Simulation summary

crystal	space group	case	theory	remark	mh* (harmonic average over directions) [mₑ]
ilmenite-type zinc metastannate	-	-	GGA-PBE	-	2.889
monoclinic GaAlScN3	C2/c, no. 15	-	r²SCAN	-	0.536
trigonal ordered PbS0.5Se0.5	P3m1, no. 156	-	GGA-PBE	-	0.262
tetragonal ordered Sn0.1Si0.4Ge0.5	I-4, no. 82	+1% uniaxial strain along [001]	optB86b-vdW	-	0.120
CaPbZrTiO6	Pm	+1% biaxial strain in the (010) plane	GGA-PBE	doubtful	2.027
monoclinic VNb2TaO10	Pm, no. 6	-1.5% uniaxial strain along [100]	r2SCAN+D3(BJ)	doubtful	2.231
monoclinic ordered ZnSe0.5S0.25Te0.25	Pm, no. 6	-	GGA-PBE	-	0.247
YScAl2N4	Pmm2	-1.5% biaxial strain in the (100) plane	GGA-PBEsol	-	0.460
rhombohedral WSTe	R3m, no. 160	-	TASK	-	0.698
B3Al3N5P	P3m1	-	rev-vdW-DF2	-	0.381
InAl3B2N6	P3m1	-	TPSS	-	0.793
hexagonal HfSiC2	P6_3mc, no. 186	-	LDA	-	1.128